Simulation summary

Formula & Symmetry & System & expt. & Method & IP [eV] \\
\hline
MgIn$_2$Se$_4$ (magnesium indium selenide) & R$\bar{3}$m & two-dimensional structure, 2-layer & - & DFT-r2SCAN & 5.61 \\
CsSbF$_6$ (caesium hexafluoroantimonate) & R$\bar{3}$ & (11$\bar{2}$0)-oriented surface, t$_{film}$ = 12.2 Å & - & revPBE+D3 & 8.97 \\
WSeS & C2/m & sheet, 2 layers & - & HSE06@PBE & 5.28 \\
CsCaBr$_3$ (cesium calcium tribromide) & P6$_3$/mmc & (10$\bar{1}$0)-oriented surface, t$_{film}$ = 6.7 Å & - & DFT (LDA) & 6.40 \\
(11$\bar{2}$0)-oriented Si$_3$Ge$_2$Sn surface & P3m1 & H-passivated thin film, t = 6.0 Å & - & DFT-PBEsol & 4.73 \\
SnGe & Pmma & (001) surface, 6.2 Å film, hydrogen-capped & - & DFT-PBEsol & 4.92 \\
SiO2 & Cc & (010) surface, 8.7 Å film & SiO2 (amorphous): ionisation energy = 9.4 eV & PBE+D3 & 6.55 \\
HfZrS4 & P21/m & (010) surface, 3.8 Å film & - & DFT-HSE06 & 7.02 \\